Relaxed structures from a DFT study of interstitial Na at the perfect screw dislocation in CdTe (F-43m)

They can include metastable forms and reference structures, such as a clean host or a free molecule. Learned potentials proposed many of the starting structures, and made any amorphous part.

The defect in the dipole's cell (Cd288NaTe288, charge +1), relaxed in r2SCAN:
577
Lattice="24.4714 -22.6404 2.3182 23.7863 22.6404 -2.3204 0 0 18.5481" pbc="T T T"
Cd 33.037 11.84 -0.91
Cd 30.35 8.059 -0.795
Cd 16.929 11.734 -0.839
Te 16.924 14.573 -0.76
Te 27.677 7.101 -0.656
Cd 22.302 7.958 -0.653
Te 22.317 10.8 -0.673
Te 30.355 10.897 -0.727
Cd 24.986 11.777 -0.628
Cd 19.581 15.534 -0.58
Te 24.992 14.617 -0.495
Cd 27.662 15.593 -0.535
Te 27.582 18.422 -0.25
Te 19.545 18.35 -0.244
Cd 22.207 19.332 -0.182
Te 2.28 -0.471 0.22
Cd 30.573 -3.24 0.341
Cd 45.149 0.431 0.315
Cd 4.939 0.51 0.276
Te 42.488 -0.559 0.446
Cd 14.462 -3.308 0.488
Te 10.301 -0.44 0.506
Te 4.897 3.335 0.545
Te 36.065 -4.134 0.588
Cd 7.562 4.288 0.749
Cd 39.755 4.191 0.775
Te 7.564 7.123 0.806
Cd 36.043 -6.968 0.918
Cd 37.045 0.42 0.922
Te 37.074 3.251 1.021
Te 39.733 7.029 0.969
Cd 10.247 8.023 1.083
Cd 12.908 11.818 1.138
Cd 34.379 8.029 1.237
Te 12.943 3.249 1.293
Te 15.603 7.028 1.347
Cd 11.921 -6.967 1.403
Cd 12.924 0.411 1.402
Te 34.371 10.87 1.384
Cd 15.625 4.183 1.538
Te 31.695 7.123 1.511
Te 18.275 10.81 1.5
Te 9.249 -7.959 1.606
Cd 31.69 4.29 1.568
Cd 18.277 7.963 1.555
Cd 20.965 11.691 1.643
Cd 29.003 11.824 1.605
Te 11.935 -4.131 1.723
Te 20.989 3.256 1.739
Te 23.652 7.06 1.679
Cd 26.325 8.02 1.664
Te 26.329 10.861 1.688
Te 21.025 14.545 1.665
Cd 38.58 -3.292 1.816
Te 34.426 -0.435 1.807
Te 29.028 3.333 1.77
Cd 23.658 4.221 1.808
Te 28.992 14.661 1.777
Cd 23.682 15.568 1.834
Te 18.355 -0.559 1.863
Cd 6.462 -3.236 1.97
Cd 21.016 0.422 1.992
Cd 29.062 0.507 2.039
Te 26.407 -0.473 2.095
Te 23.56 18.387 2.12
Cd 26.231 19.364 2.092
Te 23.894 -4.261 2.501
Cd 18.532 -3.345 2.529
Cd 26.555 -3.285 2.536
Te 46.521 -0.505 2.603
Te 6.286 -0.447 2.576
Cd 0.928 0.475 2.557
Te 31.939 -4.194 2.701
Cd 24.001 -18.411 2.827
Cd 23.952 -7.088 2.788
Te 15.877 -4.296 2.813
Cd 34.573 -3.174 2.755
Cd 41.083 0.37 2.808
Cd 8.933 0.534 2.829
Te 21.332 -19.382 2.893
Te 26.664 -11.778 2.95
Te 21.287 -8.056 2.857
Te 29.324 -7.982 2.863
Te 23.992 -15.579 2.96
Cd 26.662 -14.615 2.971
Cd 21.295 -10.889 2.98
Cd 29.334 -10.819 3.032
Cd 31.995 -7.033 2.999
Cd 18.625 -14.674 3.083
Te 18.623 -11.839 3.145
Cd 15.923 -7.117 3.108
Te 38.443 -0.657 3.103
Te 41.088 3.213 3.066
Te 8.92 3.357 3.078
Te 34.711 -11.772 3.253
Te 37.394 -7.979 3.282
Cd 38.393 8.008 3.309
Cd 35.723 4.217 3.376
Te 11.593 7.063 3.426
Cd 13.257 -10.814 3.501
Te 35.721 7.057 3.529
Te 14.263 10.852 3.486
Cd 11.594 4.217 3.576
Cd 14.269 8.001 3.64
Te 13.255 -7.975 3.678
Cd 33.037 11.839 3.726
Te 14.31 -0.656 3.849
Cd 30.348 8.06 3.841
Cd 16.939 11.758 3.809
Cd 40.053 -7.11 3.871
Te 16.958 3.212 3.883
Te 33.049 3.357 3.875
Te 19.627 7.019 3.881
Te 30.355 10.897 3.908
Te 16.952 14.616 3.916
Cd 19.72 15.488 3.907
Cd 7.887 -7.03 3.951
Cd 19.628 4.174 4.038
Te 27.676 7.1 3.979
Cd 22.298 7.978 3.991
Te 22.302 10.825 3.984
Cd 24.98 11.779 4.01
Te 40.002 -4.292 4.137
Cd 16.955 0.361 4.135
Cd 33.054 0.537 4.124
Te 25.012 3.296 4.136
Cd 27.677 4.264 4.085
Cd 27.636 15.588 4.114
Cd 10.467 -3.182 4.171
Te 24.959 14.618 4.166
Te 7.82 -4.191 4.253
Te 22.387 -0.509 4.34
Cd 42.644 -3.325 4.383
Te 30.413 -0.449 4.375
Cd 25.048 0.465 4.392
Te 19.564 18.37 4.376
Te 27.576 18.419 4.389
Cd 22.251 19.342 4.465
Cd 22.541 -3.319 4.8
Te 19.884 -4.295 4.862
Te 27.916 -4.223 4.881
Te 2.282 -0.469 4.854
Cd 45.154 0.436 4.944
Cd 4.943 0.507 4.913
Cd 30.575 -3.239 4.982
Te 25.354 -19.34 5.134
Te 25.303 -8.02 5.117
Cd 14.462 -3.308 5.126
Te 42.491 -0.555 5.081
Te 10.299 -0.442 5.144
Cd 19.971 -18.455 5.229
Cd 28.022 -18.372 5.185
Cd 19.94 -7.12 5.172
Cd 27.97 -7.053 5.165
Te 36.068 -4.124 5.217
Te 4.895 3.332 5.182
Te 28.013 -15.538 5.292
Cd 22.639 -14.656 5.284
Te 22.642 -11.819 5.296
Cd 25.312 -10.855 5.262
Te 33.351 -7.966 5.35
Te 19.968 -15.619 5.388
Cd 30.685 -14.584 5.429
Te 30.688 -11.746 5.366
Te 17.274 -8.064 5.417
Cd 39.748 4.204 5.402
Cd 7.561 4.281 5.386
Te 7.554 7.115 5.443
Cd 17.277 -10.897 5.475
Cd 33.366 -10.812 5.544
Cd 36.001 -6.952 5.506
Cd 37.059 0.407 5.565
Te 39.732 7.038 5.604
Te 37.076 3.241 5.659
Cd 10.238 8.004 5.721
Te 14.595 -11.795 5.791
Cd 12.891 11.751 5.782
Te 12.941 3.248 5.93
Cd 34.378 8.027 5.871
Cd 11.92 -6.967 6.04
Cd 12.921 0.41 6.038
Te 15.601 7.027 5.984
Te 34.37 10.868 6.021
Te 31.694 7.123 6.147
Te 18.279 10.791 6.126
Te 9.248 -7.96 6.241
Cd 15.623 4.18 6.174
Cd 31.689 4.29 6.203
Cd 18.281 7.941 6.188
Cd 29.004 11.822 6.241
Te 23.654 7.059 6.311
Cd 26.326 8.021 6.299
Te 26.329 10.86 6.322
Cd 20.941 11.748 6.291
Te 11.935 -4.131 6.361
Te 34.433 -0.433 6.448
Te 20.988 3.256 6.376
Te 29.027 3.333 6.407
Cd 23.656 4.22 6.442
Te 20.908 14.609 6.414
Te 28.993 14.659 6.409
Na 18.226 16.454 6.421
Cd 38.588 -3.293 6.45
Te 18.355 -0.56 6.5
Cd 23.609 15.559 6.487
Cd 6.458 -3.24 6.608
Cd 21.015 0.421 6.63
Te 26.406 -0.474 6.731
Cd 29.06 0.507 6.674
Cd 26.233 19.362 6.735
Te 23.56 18.381 6.769
Te 23.893 -4.26 7.138
Cd 18.532 -3.346 7.165
Cd 26.554 -3.286 7.174
Te 6.281 -0.451 7.216
Te 46.524 -0.5 7.237
Cd 0.936 0.477 7.193
Te 31.943 -4.194 7.342
Cd 23.952 -7.088 7.424
Te 15.877 -4.298 7.45
Cd 34.575 -3.173 7.386
Cd 41.064 0.402 7.415
Te 21.333 -19.38 7.529
Cd 24.003 -18.41 7.463
Te 21.287 -8.055 7.494
Te 29.328 -7.981 7.503
Cd 8.929 0.528 7.468
Te 23.993 -15.578 7.596
Cd 26.663 -14.613 7.609
Te 26.665 -11.777 7.587
Cd 21.297 -10.888 7.618
Cd 32 -7.033 7.649
Cd 18.625 -14.671 7.719
Cd 29.335 -10.819 7.671
Cd 15.923 -7.119 7.744
Te 41.083 3.235 7.696
Te 8.915 3.351 7.717
Te 18.624 -11.837 7.782
Te 38.453 -0.677 7.752
Te 34.687 -11.792 7.892
Te 37.244 -8.035 7.914
Cd 38.393 8.007 7.948
Cd 35.719 4.218 8.007
Cd 13.256 -10.816 8.137
Te 11.584 7.052 8.066
Te 14.244 10.829 8.134
Cd 11.59 4.207 8.217
Te 35.719 7.058 8.164
Te 13.254 -7.976 8.314
Cd 14.26 7.98 8.284
Cd 16.93 11.689 8.436
Cd 33.037 11.839 8.362
Cd 39.813 -7.196 8.512
Te 14.308 -0.657 8.485
Te 16.956 3.21 8.52
Te 33.047 3.356 8.511
Te 19.625 7.018 8.523
Cd 30.349 8.06 8.478
Te 30.354 10.897 8.545
Te 16.91 14.55 8.517
Cd 7.888 -7.03 8.586
Te 27.676 7.102 8.616
Cd 22.296 7.977 8.618
Te 22.302 10.824 8.602
Cd 24.981 11.777 8.647
Cd 19.626 4.173 8.676
Cd 27.676 4.267 8.721
Cd 27.636 15.588 8.742
Te 40.034 -4.317 8.779
Cd 10.465 -3.184 8.808
Cd 16.953 0.359 8.77
Cd 33.048 0.537 8.76
Te 25.012 3.296 8.77
Te 24.959 14.617 8.786
Te 7.818 -4.192 8.89
Cd 19.668 15.414 8.924
Cd 42.659 -3.121 9.045
Te 22.387 -0.509 8.977
Te 30.409 -0.451 9.011
Cd 25.048 0.466 9.027
Te 19.518 18.308 8.993
Te 27.576 18.417 9.03
Cd 22.193 19.312 9.094
Cd 22.541 -3.319 9.438
Te 19.883 -4.296 9.499
Te 27.919 -4.222 9.518
Te 2.275 -0.471 9.495
Cd 30.577 -3.239 9.625
Cd 4.937 0.507 9.552
Cd 45.197 0.463 9.59
Te 42.49 -0.431 9.724
Te 25.356 -19.338 9.771
Cd 28.024 -18.371 9.822
Te 25.303 -8.018 9.754
Cd 19.941 -7.12 9.81
Cd 27.969 -7.053 9.804
Cd 14.462 -3.309 9.761
Te 10.298 -0.445 9.783
Te 4.895 3.332 9.82
Cd 19.974 -18.449 9.864
Te 28.014 -15.538 9.93
Cd 22.642 -14.654 9.92
Te 22.644 -11.818 9.934
Cd 25.314 -10.853 9.9
Te 36.087 -4.138 9.853
Te 19.969 -15.614 10.024
Te 30.688 -11.745 10.005
Te 33.35 -7.964 10.003
Cd 7.56 4.285 10.024
Cd 30.685 -14.583 10.069
Cd 17.276 -10.897 10.112
Te 17.274 -8.064 10.054
Cd 39.752 4.198 10.05
Te 7.56 7.12 10.08
Cd 33.365 -10.808 10.191
Cd 36.003 -6.961 10.233
Cd 37.038 0.422 10.216
Te 39.732 7.034 10.243
Te 37.073 3.251 10.293
Te 14.595 -11.796 10.427
Cd 10.243 8.018 10.36
Cd 12.901 11.806 10.428
Cd 34.378 8.027 10.508
Te 12.94 3.243 10.569
Te 15.6 7.019 10.625
Cd 11.92 -6.968 10.676
Cd 12.921 0.405 10.677
Te 34.371 10.868 10.656
Cd 15.623 4.174 10.813
Cd 31.688 4.289 10.841
Te 31.694 7.122 10.784
Cd 18.277 7.945 10.829
Te 18.276 10.791 10.773
Te 9.248 -7.96 10.876
Te 23.65 7.058 10.943
Cd 26.322 8.019 10.936
Cd 20.964 11.677 10.944
Cd 29.002 11.822 10.877
Te 11.935 -4.132 10.997
Te 20.988 3.255 11.013
Te 29.026 3.333 11.042
Te 26.327 10.86 10.959
Te 28.992 14.66 11.041
Cd 38.572 -3.306 11.119
Te 18.354 -0.561 11.136
Te 34.423 -0.449 11.08
Cd 23.656 4.219 11.076
Cd 23.666 15.559 11.134
Cd 6.458 -3.241 11.248
Te 21.007 14.522 11.16
Cd 21.015 0.42 11.266
Cd 29.059 0.507 11.312
Te 26.406 -0.475 11.366
Te 23.543 18.379 11.396
Cd 26.214 19.358 11.369
Te 23.893 -4.26 11.775
Cd 18.53 -3.346 11.802
Cd 26.555 -3.287 11.811
Cd 0.919 0.463 11.836
Te 6.279 -0.451 11.853
Te 46.51 -0.525 11.882
Te 31.954 -4.193 11.976
Cd 34.598 -3.188 12.038
Cd 24.016 -18.401 12.103
Te 21.286 -8.055 12.132
Te 29.324 -7.98 12.144
Cd 23.951 -7.088 12.063
Te 15.876 -4.298 12.086
Cd 41.058 0.395 12.133
Cd 8.927 0.529 12.105
Te 21.341 -19.358 12.167
Te 23.996 -15.571 12.234
Cd 26.668 -14.611 12.247
Te 26.665 -11.775 12.226
Cd 21.296 -10.889 12.254
Cd 29.336 -10.817 12.311
Cd 31.993 -7.031 12.298
Te 41.084 3.232 12.347
Cd 18.624 -14.671 12.357
Te 18.623 -11.837 12.42
Cd 15.924 -7.119 12.381
Te 38.435 -0.661 12.39
Te 8.915 3.353 12.354
Te 34.705 -11.777 12.53
Te 37.379 -7.989 12.56
Cd 35.717 4.221 12.649
Cd 38.393 8.006 12.587
Te 11.585 7.054 12.702
Cd 13.257 -10.817 12.775
Te 35.718 7.06 12.802
Te 14.249 10.834 12.767
Cd 11.589 4.209 12.853
Cd 14.26 7.989 12.919
Te 13.255 -7.977 12.95
Cd 33.037 11.838 12.998
Te 14.309 -0.659 13.124
Te 33.047 3.353 13.147
Cd 30.347 8.059 13.114
Cd 16.926 11.729 13.083
Te 16.925 14.569 13.145
Cd 40.024 -7.112 13.161
Cd 7.887 -7.032 13.22
Te 16.956 3.207 13.159
Te 19.625 7.014 13.161
Te 30.355 10.896 13.18
Cd 19.626 4.17 13.314
Te 27.675 7.099 13.251
Cd 22.303 7.952 13.267
Te 22.316 10.793 13.266
Cd 24.983 11.776 13.286
Te 40 -4.297 13.415
Cd 10.467 -3.183 13.445
Cd 16.955 0.357 13.409
Cd 33.051 0.531 13.395
Te 25.011 3.294 13.405
Cd 27.676 4.263 13.358
Te 24.985 14.614 13.442
Cd 19.578 15.53 13.413
Cd 27.654 15.591 13.384
Te 7.82 -4.193 13.528
Te 22.386 -0.508 13.614
Te 30.409 -0.451 13.647
Cd 42.651 -3.35 13.677
Cd 25.048 0.463 13.663
Te 19.541 18.351 13.662
Te 27.574 18.42 13.661
Cd 22.205 19.327 13.741
Te 19.882 -4.296 14.136
Cd 22.539 -3.319 14.074
Te 2.275 -0.474 14.132
Te 27.919 -4.221 14.154
Cd 45.147 0.427 14.233
Cd 4.935 0.506 14.189
Cd 30.581 -3.24 14.255
Te 25.351 -19.349 14.41
Te 25.301 -8.018 14.393
Cd 19.938 -7.12 14.447
Cd 27.967 -7.051 14.445
Cd 14.462 -3.31 14.399
Te 42.488 -0.57 14.359
Te 10.299 -0.444 14.418
Cd 19.974 -18.449 14.509
Cd 28.018 -18.376 14.46
Cd 25.311 -10.853 14.538
Te 36.068 -4.137 14.501
Te 4.895 3.332 14.457
Te 28.014 -15.542 14.568
Cd 22.64 -14.654 14.56
Te 22.642 -11.818 14.572
Te 30.691 -11.745 14.642
Te 33.375 -7.963 14.632
Te 19.968 -15.614 14.663
Cd 30.685 -14.583 14.705
Te 17.272 -8.064 14.692
Cd 39.751 4.201 14.698
Cd 7.56 4.287 14.661
Te 7.561 7.121 14.717
Cd 17.276 -10.898 14.75
Cd 33.369 -10.807 14.826
Cd 36.04 -6.97 14.838
Cd 37.034 0.426 14.85
Te 37.071 3.255 14.934
Te 39.732 7.036 14.883
Cd 10.243 8.022 14.995
Te 14.595 -11.796 15.065
Cd 34.376 8.029 15.146
Cd 12.905 11.815 15.055
Te 12.941 3.246 15.205
Cd 11.921 -6.968 15.311
Cd 12.921 0.408 15.313
Te 15.602 7.024 15.26
Te 34.369 10.87 15.295
Cd 15.624 4.18 15.449
Te 31.693 7.122 15.421
Te 18.281 10.796 15.407
Te 9.25 -7.961 15.51
Cd 31.689 4.288 15.477
Cd 18.28 7.953 15.465
Cd 29.008 11.821 15.515
Te 11.936 -4.132 15.634
Te 23.66 7.044 15.587
Cd 26.328 8.018 15.574
Te 26.335 10.857 15.597
Cd 20.954 11.735 15.567
Cd 38.575 -3.301 15.749
Te 34.421 -0.445 15.721
Te 20.987 3.255 15.653
Te 29.026 3.333 15.68
Cd 23.66 4.207 15.717
Te 20.959 14.574 15.688
Te 29.009 14.659 15.68
Te 18.355 -0.561 15.775
Cd 23.625 15.555 15.76
Cd 6.455 -3.239 15.881
Cd 21.016 0.42 15.905
Cd 29.059 0.507 15.948
Te 26.404 -0.472 16.004
Te 23.556 18.38 16.036
Cd 26.223 19.36 16.006
Te 23.892 -4.26 16.41
Cd 18.532 -3.346 16.44
Cd 26.553 -3.285 16.445
Te 46.519 -0.508 16.518
Te 6.282 -0.45 16.489
Cd 0.925 0.473 16.472
Te 31.945 -4.196 16.613
Cd 24.001 -18.413 16.738
Cd 23.948 -7.087 16.698
Te 15.877 -4.297 16.725
Cd 34.584 -3.184 16.681
Cd 41.083 0.367 16.727
Cd 8.929 0.531 16.74
Te 21.331 -19.386 16.804
Te 21.284 -8.055 16.769
Te 29.333 -7.981 16.777
Te 23.993 -15.581 16.871
Cd 26.663 -14.614 16.883
Te 26.665 -11.778 16.861
Cd 21.295 -10.889 16.893
Cd 29.336 -10.818 16.945
Cd 32.008 -7.035 16.923
Cd 18.625 -14.671 16.997
Cd 15.922 -7.118 17.019
Te 38.441 -0.657 17.019
Te 41.088 3.21 16.978
Te 8.917 3.354 16.99
Te 18.623 -11.837 17.058
Te 34.708 -11.775 17.166
Te 37.381 -7.983 17.195
Cd 38.392 8.007 17.226
Cd 35.717 4.223 17.289
Te 11.587 7.057 17.338
Cd 13.255 -10.815 17.412
Te 35.717 7.062 17.44
Te 14.251 10.838 17.399
Cd 11.591 4.213 17.489
Te 13.253 -7.976 17.588
Cd 14.262 7.993 17.552
Cd 40.04 -7.12 17.776
Te 14.31 -0.657 17.76
Te 16.957 3.21 17.795
Te 33.046 3.357 17.785
Te 19.624 7.021 17.8
Cd 7.9 -7.028 17.858
Cd 16.955 0.36 18.046
Cd 33.047 0.536 18.033
Te 25.013 3.295 18.05
Cd 19.625 4.177 17.951
Cd 27.678 4.266 17.996
Te 40.006 -4.298 18.051
Cd 10.468 -3.18 18.081
Te 7.821 -4.189 18.161
Cd 42.657 -3.336 18.317
Te 22.388 -0.509 18.252
Te 30.408 -0.45 18.285
Cd 25.05 0.465 18.304
Cd 22.541 -3.32 18.712
Te 19.883 -4.295 18.774
Te 27.914 -4.223 18.789
Te 25.353 -19.342 19.046
Te 25.301 -8.019 19.026
Cd 19.972 -18.458 19.141
Cd 28.02 -18.371 19.096
Cd 19.939 -7.12 19.085
Cd 27.967 -7.053 19.073
Te 28.015 -15.538 19.203
Cd 22.639 -14.657 19.195
Te 22.643 -11.821 19.208
Cd 25.312 -10.854 19.173
Te 19.968 -15.621 19.299
Cd 30.686 -14.582 19.342
Te 30.692 -11.743 19.278
Te 17.272 -8.064 19.329
Te 33.377 -7.961 19.268
Cd 17.274 -10.897 19.387
Cd 33.37 -10.804 19.459
Te 14.594 -11.796 19.702
